Simulation summary

Within PBEsol, Hf2S2Se4Ti (space group P3m1, No. 156) (-4.5% biaxial strain in the (0001) plane, other dimensions held) is found to have a density of states within about 0.2 eV of the Fermi level of 0.201 states/eV per atom.

Within LAK, InSi2Zr (space group P4/mmm, No. 123) (on the lattice of ZrInAl2) (remark: doubtful) is found to have a mean Fermi velocity of 6.932 10⁵ m/s.

Within HISS, MgNb2O6 (space group Amm2, No. 38) (remark: doubtful) is found to have a hole mass (harmonic mean over directions) of 2.983 m_e.

CoNiO2Te2 (space group P4mm, No. 99) was studied in PBEsol, where its magnetic moment equals 0.12 μB per atom.